Simulation summary

r2SCAN-D4//ωB97X-D3(BJ) gives the formation of the VCl2I⁺/Cl⁻ ion pair in electron collisions with free VCl3I molecules (remark: not checked against measurements) a thermochemical onset at 0 K of 8.48 eV. r2SCAN-D4//ωB97X-D3(BJ) predicts that the gas-phase dissociative ionization e⁻ + Ga(OiPr)2 → Ga(OiPr) + OiPr⁺ (rearranged) + 2 e⁻ (remark: not checked against measurements) has a thermochemical onset at 0 K of 7.37 eV. ωB97M-V//ωB97X-D3(BJ) gives the gas-phase dissociative ionization e⁻ + InMe2(dmp) → InMe(dmp)⁺ + CH3 + 2 e⁻ (dmp: 3-dimethylaminopropyl) (remark: not checked against measurements) a thermochemical onset at 0 K of 7.75 eV. CCSD(T)//ωB97X-D3(BJ) predicts that the gas-phase ion-pair formation e⁻ + SiH3I → SiH3⁺ + I⁻ + e⁻ (remark: not checked against measurements) has a thermochemical onset at 0 K of 8.22 eV. B2GP-PLYP-D3(BJ)//ωB97X-D3(BJ) predicts that the ionizing collision of an electron with a free AsH2(SH) molecule producing AsH(SH) + H⁺ + 2e (remark: not checked against measurements) has a thermochemical onset at 0 K of 16.36 eV. B2GP-PLYP-D3(BJ)//ωB97X-D3(BJ) predicts that the gas-phase dissociative electron attachment e⁻ + GeH2Me → GeHMe⁻ + H (remark: not checked against measurements) has a thermochemical onset at 0 K of 1.61 eV. PBE0-D3(BJ)//ωB97X-D3(BJ) gives the ionizing collision of an electron with a free TiF3(NH2) molecule producing TiF2(NH2) + F⁺ + 2e (remark: not checked against measurements) a thermochemical onset at 0 K of 23.07 eV. B2GP-PLYP-D3(BJ)//ωB97X-D3(BJ) predicts that the gas-phase dissociative ionization e⁻ + Zr(NEtMe) → Zr⁺ + NEtMe + 2 e⁻ (remark: not checked against measurements; a ground state's spin is unsure; an atom's spin-orbit lowering may be too small) has a thermochemical onset at 0 K of 10.03 eV.